{"formula": "ZnGaSn2", "sg": "P4/mmm, tetragonal", "xc": "r2SCAN", "zinc electric field gradient (Vzz) [×10²¹ V/m²]": -0.85, "asymmetry parameter η of the Zn EFG tensor": 0.00, "Zn NQCC (absolute value) [MHz]": 2.51, "highest Zn NQR frequency [MHz]": 0.753, "gallium electric field gradient (Vzz) [×10²¹ V/m²]": -2.47, "asymmetry parameter η of the Ga EFG tensor": 0.00}
{"formula": "ZrV", "sg": "P4/nmm, tetragonal", "xc": "r2SCAN", "zirconium electric field gradient (Vzz) [×10²¹ V/m²]": -2.44, "asymmetry parameter η of the Zr EFG tensor": 0.00, "Zr NQCC (absolute value) [MHz]": 10.4, "highest Zr NQR frequency [MHz]": 3.12, "vanadium electric field gradient (Vzz) [×10²¹ V/m²]": 1.21, "asymmetry parameter η of the V EFG tensor": 0.00}
{"formula": "LaO (lanthanum monoxide)", "sg": "P63/m, hexagonal", "xc": "r2SCAN+rVV10", "lanthanum electric field gradient (Vzz) [×10²¹ V/m²]": 24.6, "asymmetry parameter η of the La EFG tensor": 0.35, "La NQCC (absolute value) [MHz]": 122, "highest La NQR frequency [MHz]": 25.9, "oxygen electric field gradient (Vzz) [×10²¹ V/m²]": 0.44, "asymmetry parameter η of the O EFG tensor": 0.27}
{"formula": "AlAsSe3", "sg": "C2/m, monoclinic", "xc": "r2SCAN+rVV10", "aluminum electric field gradient (Vzz) [×10²¹ V/m²]": 1.33, "asymmetry parameter η of the Al EFG tensor": 0.12, "Al NQCC (absolute value) [MHz]": 4.73, "highest Al NQR frequency [MHz]": 1.42, "arsenic electric field gradient (Vzz) [×10²¹ V/m²]": -14.7, "asymmetry parameter η of the As EFG tensor": 0.11}
{"formula": "Ba5(BO3)3Cl", "sg": "C2221", "xc": "r2SCAN", "chlorine electric field gradient (Vzz) [×10²¹ V/m²]": -1.31, "asymmetry parameter η of the Cl EFG tensor": 0.89, "Cl NQCC (absolute value) [MHz]": 2.58, "highest Cl NQR frequency [MHz]": 1.45}
{"formula": "ScRh2PtB", "sg": "P4/mmm, tetragonal", "xc": "r2SCAN", "scandium electric field gradient (Vzz) [×10²¹ V/m²]": -0.03, "rhodium electric field gradient (Vzz) [×10²¹ V/m²]": 3.51, "asymmetry parameter η of the Rh EFG tensor": 0.21, "boron electric field gradient (Vzz) [×10²¹ V/m²]": 0.02}
{"formula": "HgSe2·2NH3", "sg": "P-1, triclinic", "xc": "r2SCAN+rVV10", "nitrogen electric field gradient (Vzz) [×10²¹ V/m²]": -7.21, "asymmetry parameter η of the N EFG tensor": 0.09, "N NQCC (absolute value) [MHz]": 3.56, "highest N NQR frequency [MHz]": 2.76, "selenium electric field gradient (Vzz) [×10²¹ V/m²]": -51.3, "asymmetry parameter η of the Se EFG tensor": 0.93}
{"formula": "ScMgHf", "sg": "P4/nmm, tetragonal", "xc": "r2SCAN", "scandium electric field gradient (Vzz) [×10²¹ V/m²]": 0.48, "asymmetry parameter η of the Sc EFG tensor": 0.00, "Sc NQCC (absolute value) [MHz]": 2.57, "highest Sc NQR frequency [MHz]": 0.552, "magnesium electric field gradient (Vzz) [×10²¹ V/m²]": 0.01, "hafnium electric field gradient (Vzz) [×10²¹ V/m²]": 3.09}